Computed values

| Compound | System | Functional | Remark | Result |
|---|---|---|---|---|
| gaseous BO(OH) | name: hydroxooxoboron | ωB97M-V//ωB97X-D3(BJ) | - | E(cation, optimized) − E(cation, neutral geometry) -0.42 eV |
| gaseous BH2(SiH3) | name: (silyl)borane | ωB97M-V//ωB97X-D3(BJ) | - | E(cation, optimized) − E(cation, neutral geometry) -1.33 eV; ΔE_relax (anion, neutral geometry → anion geometry) -0.18 eV |
| gaseous Hf(OH) | name: hydroxohafnium | ωB97M-V//ωB97X-D3(BJ) | spin-contaminated | E(cation, optimized) − E(cation, neutral geometry) -0.14 eV |
| gaseous ZrCl3(StBu) | name: (tert-butanethiolato)trichlorozirconium | ωB97M-V//ωB97X-D3(BJ) | - | E(cation, optimized) − E(cation, neutral geometry) -0.43 eV; ΔE_relax (anion, neutral geometry → anion geometry) -0.37 eV |
| gaseous InClBr | name: bromochloroindium | ωB97M-V//ωB97X-D3(BJ) | - | E(cation, optimized) − E(cation, neutral geometry) -1.00 eV; ΔE_relax (anion, neutral geometry → anion geometry) -0.59 eV |
| gaseous ZnHPh | name: hydrido(phenyl)zinc | ωB97M-V//ωB97X-D3(BJ) | - | E(cation, optimized) − E(cation, neutral geometry) -0.20 eV |
| gaseous ReO2(NMe2) | name: (dimethylamido)dioxorhenium | ωB97M-V//ωB97X-D3(BJ) | - | E(cation, optimized) − E(cation, neutral geometry) -0.06 eV; ΔE_relax (anion, neutral geometry → anion geometry) -0.65 eV |
| gaseous SeOF2 | name: difluorooxoselenium | ωB97M-V//ωB97X-D3(BJ) | - | E(cation, optimized) − E(cation, neutral geometry) -0.42 eV; ΔE_relax (anion, neutral geometry → anion geometry) -1.93 eV |
| gaseous GeCl3(OtBu) | name: (tert-butoxy)trichlorogermane | ωB97M-V//ωB97X-D3(BJ) | the ion is at best metastable | E(cation, optimized) − E(cation, neutral geometry) -0.78 eV |
| gaseous SbO2 | name: antimony dioxide | ωB97M-V//ωB97X-D3(BJ) | a ground state's spin is unsure | E(cation, optimized) − E(cation, neutral geometry) -0.27 eV |
| gaseous SiH3(hfac) | name: (hexafluoroacetylacetonato)silane | ωB97M-V//ωB97X-D3(BJ) | - | adiabatic minus vertical energy of the cation (relaxed cation is a loose complex of fragments) -1.08 eV; ΔE_relax (anion, neutral geometry → anion geometry) -0.82 eV |
| gaseous AlMe3(OH2) | name: aquatrimethylaluminium | ωB97M-V//ωB97X-D3(BJ) | - | E(cation, optimized) − E(cation, neutral geometry) -1.06 eV |
| gaseous PtMe2(cod) | name: (1,5-cyclooctadiene)dimethylplatinum | ωB97M-V//ωB97X-D3(BJ) | - | E(cation, optimized) − E(cation, neutral geometry) -0.24 eV |
| gaseous Hf(NCO)2 | name: bis(isocyanato)hafnium | ωB97M-V//ωB97X-D3(BJ) | - | E(cation, optimized) − E(cation, neutral geometry) -0.54 eV; ΔE_relax (anion, neutral geometry → anion geometry) -0.23 eV |
| gaseous As(OH)3 | name: trihydroxyarsine | ωB97M-V//ωB97X-D3(BJ) | - | E(cation, optimized) − E(cation, neutral geometry) -0.89 eV |
| gaseous GeH2(OMe)2 | name: dimethoxygermane | ωB97M-V//ωB97X-D3(BJ) | - | E(cation, optimized) − E(cation, neutral geometry) -0.70 eV |
| gaseous InMe(SMe) | name: (methanethiolato)(methyl)indium | ωB97M-V//ωB97X-D3(BJ) | - | E(cation, optimized) − E(cation, neutral geometry) -0.97 eV; ΔE_relax (anion, neutral geometry → anion geometry) -0.44 eV |
| gaseous ZrF2(OH)2 | name: difluorodihydroxozirconium | ωB97M-V//ωB97X-D3(BJ) | - | E(cation, optimized) − E(cation, neutral geometry) -0.91 eV |
| gaseous Ir(OMe)3 | name: trimethoxoiridium | ωB97M-V//ωB97X-D3(BJ) | - | E(cation, optimized) − E(cation, neutral geometry) -0.46 eV; ΔE_relax (anion, neutral geometry → anion geometry) -1.07 eV |
| gaseous SiHF | name: fluorosilylene | ωB97M-V//ωB97X-D3(BJ) | - | E(cation, optimized) − E(cation, neutral geometry) -0.22 eV; ΔE_relax (anion, neutral geometry → anion geometry) -0.07 eV |
| gaseous ZrCp(OH)3 | name: (cyclopentadienyl)trihydroxozirconium | ωB97M-V//ωB97X-D3(BJ) | - | E(cation, optimized) − E(cation, neutral geometry) -0.81 eV |
| gaseous Sb(SiH3)3 | name: tris(silyl)antimony | ωB97M-V//ωB97X-D3(BJ) | - | E(cation, optimized) − E(cation, neutral geometry) -1.04 eV |
| gaseous MoCl4(NCMe) | name: (acetonitrile)tetrachloromolybdenum | ωB97M-V//ωB97X-D3(BJ) | - | E(cation, optimized) − E(cation, neutral geometry) -0.18 eV; ΔE_relax (anion, neutral geometry → anion geometry) -0.83 eV |
| gaseous Fe(C6H6) | name: (benzene)iron | ωB97M-V//ωB97X-D3(BJ) | spin-contaminated; a structure keeps a stray imaginary mode | E(cation, optimized) − E(cation, neutral geometry) -0.50 eV |